Calculated properties

stepped Si(001)-2x1:H surface, SB steps, rebonded edge structure, reaction SiCl4(g) + H* → SiCl3* + HCl(g) (exchange with a surface group; the two bonds swap partners) at a surface Si atom that is rebonded to a step, in-plane supercell area 4.73 nm²; transition-state theory on r²SCAN+rVV10 (remark: not checked against measurements; a lower path may exist); log10 of the surface reaction rate constant in s⁻¹, starting from the adsorbed state, at 800 °C 4.1; log10 of the surface reaction rate constant in s⁻¹, starting from the adsorbed state, at 1000 °C 5.5
otherwise clean Si<sub>0.5</sub>Ge<sub>0.5</sub>(001)-2x1, reaction H* + H* → H2(g) (recombinative desorption) at neighbouring atoms of two dimers in one row (Si-H and Si-H), in-plane supercell area 2.46 nm²; transition-state theory on rev-vdW-DF2//r²SCAN+rVV10 (remark: r2SCAN+rVV10 missed its lab check on barriers; one random arrangement of the alloy); log₁₀ of the first-order rate constant for barrier crossing at 400 °C, in s⁻¹ 0.4; log₁₀ of the first-order rate constant for barrier crossing at 600 °C, in s⁻¹ 3.4; log₁₀ of the first-order rate constant for barrier crossing at 800 °C, in s⁻¹ 5.3; log₁₀ of the first-order rate constant for barrier crossing at 1000 °C, in s⁻¹ 6.6
α-cristobalite SiO2(101) with 4.9 single silanols per nm², reaction O-Sn(NMe2)3* + O3 → O-Sn(NMe2)2(NMeCH2-OOOH)* (oxidant's insertion; following O-H* + Sn(NMe2)4 → O-Sn(NMe2)3* + HNMe2; the grafted Sn is bonded to one O of the surface), 1.63 nm² cell; transition-state theory on r²SCAN+rVV10 (remark: not checked against measurements; a higher saddle may lie on the way; a lower path may exist; an electron probably moves on adsorption; one determinant describes ozone poorly; the surface has already gained unpaired spins); log10 of the surface reaction rate constant in s⁻¹, starting from the adsorbed state, at 100 °C 4.6; log10 of the surface reaction rate constant in s⁻¹, starting from the adsorbed state, at 200 °C 6.4; log10 of the surface reaction rate constant in s⁻¹, starting from the adsorbed state, at 300 °C 7.6; log10 of the surface reaction rate constant in s⁻¹, starting from the adsorbed state, at 400 °C 8.4